r2SCAN predicts that the C vacancy at the Si core of the basal 30° Shockley partial in silicon carbide [P6$_3$mc] (4H polytype, Burgers vector 1/3⟨1-100⟩, line along ⟨11-20⟩, glide plane (0001), core structure: glide set, with its core atoms paired along the line, one defect per 12.3 Å of line) (remark: this method missed its lab check in Si) has a dislocation binding energy for a Fermi level 0.44 eV above the valence band maximum, positive if attractive of 1.11 eV and a dislocation binding energy for a Fermi level 2.44 eV above the valence band maximum, positive if attractive of 2.23 eV.

HSE06 on r2SCAN geometries gives Ta interstitial at the 30° Shockley partial dislocation in silicon [Fd$\bar{3}$m] (Burgers vector 1/6⟨112⟩, line along ⟨110⟩, glide plane (111), core structure: glide set, with its core atoms paired along the line, one defect per 15.4 Å of line) (remark: the same calculation in r2SCAN missed its lab check) a defect–dislocation interaction energy at E$_F$ = E$_g$/2 above the VBM, attraction counted as positive, charge +1 at the core and 0 in bulk of 0.32 eV, a segregation energy to the dislocation for charge state +1, sign chosen so that positive means attraction of 0.34 eV, a segregation energy to the dislocation for charge state 0, sign chosen so that positive means attraction of 0.26 eV and a segregation energy to the dislocation for charge state -1, sign chosen so that positive means attraction of 0.19 eV.

PBEsol predicts that sulfur replacing iridium at the 60-degree (1/2)⟨110⟩ dislocation in iridium [Fm$\bar{3}$m] (Burgers vector b = 1/2⟨110⟩, ξ = ⟨110⟩, glide on (111), linear defect density of 1 per 8.1 Å) (remark: the same calculation in r2SCAN missed its lab check in other metals) has a dislocation binding energy E$_b$ (E$_b$ > 0 means attraction) of 1.28 eV.

dielectric-dependent r2SCAN hybrid on r2SCAN geometries predicts that Cu_i at the 90° As-core Shockley partial in gallium arsenide [F$\bar{4}$3m] (Burgers vector 1/6⟨112⟩, line along ⟨110⟩, glide plane (111), core structure: glide set, with the double-period reconstruction, one defect per 16.0 Å of line) (remark: the same calculation in r2SCAN missed its lab check in Si; includes the potential of a charged line, which depends on the cell) has a defect–dislocation interaction energy at E$_F$ = E$_g$/2 above the VBM, attraction counted as positive, charge -1 at the core and +1 in bulk of 1.12 eV.

HSE06 on r2SCAN geometries predicts that germanium on the gallium sublattice at a threading mixed dislocation with b = 1/3⟨11-23⟩ in gallium nitride [P6$_3$mc] (b = 1/3⟨11-23⟩, line direction [0001], slip plane (1$\bar{1}$00), lowest-energy core found, one defect every 10.4 Å along the line) (remark: the same calculation in r2SCAN missed its lab check in Si; may not be converged with the cell's size) has a segregation energy to the dislocation for charge state +1, sign chosen so that positive means attraction of 0.72 eV.

r2SCAN on PBEsol geometries gives interstitial Cl at the 1/2⟨110⟩ 60° dislocation in Rh [Fm-3m] (Burgers vector 1/2⟨110⟩, line along ⟨110⟩, glide plane (111), one defect per 8.0 Å of line) (remark: this method missed its lab check in other metals) a dislocation binding energy E$_b$ (E$_b$ > 0 means attraction) of 2.95 eV.

PBEsol gives interstitial F at the 1/2⟨111⟩ edge dislocation in W [Im-3m] (Burgers vector 1/2⟨111⟩, line along ⟨112⟩, glide plane (110), one defect per 7.7 Å of line) (remark: the same calculation in r2SCAN missed its lab check) a dislocation binding energy E$_b$ (E$_b$ > 0 means attraction) of 3.74 eV.

RPBE gives O interstitial at the 1/3⟨11-20⟩(0001) edge dislocation in cobalt [P6$_3$/mmc] (b = 1/3⟨11-20⟩, ξ ∥ ⟨1-100⟩, gliding on (0001), periodic images of the defect 8.7 Å apart along the line) (remark: the same calculation in r2SCAN missed its lab check in other metals) a dislocation binding energy E$_b$ (E$_b$ > 0 means attraction) of 0.67 eV.

RPBE on PBEsol geometries predicts that zinc replacing molybdenum at the pure screw (1/2)⟨111⟩ dislocation in molybdenum [Im$\bar{3}$m] (Burgers vector b = 1/2⟨111⟩, ξ = ⟨111⟩, linear defect density of 1 per 8.1 Å) (remark: the same calculation in r2SCAN missed its lab check in other metals) has a dislocation binding energy E$_b$ (E$_b$ > 0 means attraction) of 0.58 eV.

r2SCAN on PBEsol geometries predicts that S interstitial at the 1/2⟨110⟩ edge dislocation in copper [Fm$\bar{3}$m] (Burgers vector b = 1/2⟨110⟩, ξ = ⟨112⟩, glide on (111), linear defect density of 1 per 8.7 Å) (remark: this method missed its lab check) has a dislocation binding energy E$_b$ (E$_b$ > 0 means attraction) of 1.56 eV.

r2SCAN predicts that zinc on the gallium sublattice at the Ga-core 90° Shockley partial dislocation in gallium phosphide [F$\bar{4}$3m] (Burgers vector 1/6⟨112⟩, line along ⟨110⟩, glide plane (111), core structure: glide set, with the double-period reconstruction, one defect per 15.4 Å of line) (remark: this method missed its lab check in Si; only the best place tried, as it's hardly bound or is repelled; includes the potential of a charged line, which depends on the cell) has a defect–dislocation interaction energy at E$_F$ = E$_g$/2 above the VBM, attraction counted as positive, charge +1 at the core and -1 in bulk of -0.11 eV.

dielectric-dependent r2SCAN hybrid on r2SCAN geometries predicts that Cl interstitial at the 30° Shockley partial dislocation in germanium [Fd$\bar{3}$m] (Burgers vector 1/6⟨112⟩, line along ⟨110⟩, glide plane (111), core structure: glide set, with its core atoms paired along the line, one defect per 16.1 Å of line) (remark: the same calculation in r2SCAN missed its lab check in Si; an electronic state is unsure) has a defect–dislocation interaction energy at E$_F$ = E$_g$/2 above the VBM, attraction counted as positive, charge -1 at the core and +1 in bulk of 2.29 eV.

r2SCAN on PBEsol geometries predicts that substitutional Co on the Al site at the 1/2⟨110⟩ edge dislocation in aluminum [Fm$\bar{3}$m] (Burgers vector b = 1/2⟨110⟩, ξ = ⟨112⟩, glide on (111), linear defect density of 1 per 9.8 Å) (remark: this method missed its lab check) has a dislocation binding energy E$_b$ (E$_b$ > 0 means attraction) of 0.39 eV.

RPBE on PBEsol geometries predicts that substitutional Ge on the Ta site at the 1/2⟨111⟩ edge dislocation in tantalum [Im$\bar{3}$m] (Burgers vector b = 1/2⟨111⟩, ξ = ⟨112⟩, glide on (110), linear defect density of 1 per 8.0 Å) (remark: the same calculation in r2SCAN missed its lab check) has a dislocation binding energy E$_b$ (E$_b$ > 0 means attraction) of 0.77 eV.

r2SCAN gives Be on In's site at the P core of the 90° Shockley partial in InP [F-43m] (Burgers vector 1/6⟨112⟩, line along ⟨110⟩, glide plane (111), core structure: glide set, with the double-period reconstruction, one defect per 16.7 Å of line) (remark: this method missed its lab check in Si; includes the potential of a charged line, which depends on the cell) a dislocation binding energy for a Fermi level 0.49 eV above the valence band maximum, positive if attractive of 0.49 eV and a dislocation binding energy for a Fermi level 1.03 eV above the valence band maximum, positive if attractive of 0.49 eV.

r2SCAN on PBEsol geometries gives N interstitial at the 1/3⟨11-20⟩{1-100} edge dislocation in ruthenium [P6$_3$/mmc] (b = 1/3⟨11-20⟩, ξ ∥ [0001], gliding on (1$\bar{1}$00), periodic images of the defect 8.5 Å apart along the line) (remark: this method missed its lab check in other metals) a dislocation binding energy E$_b$ (E$_b$ > 0 means attraction) of 2.08 eV.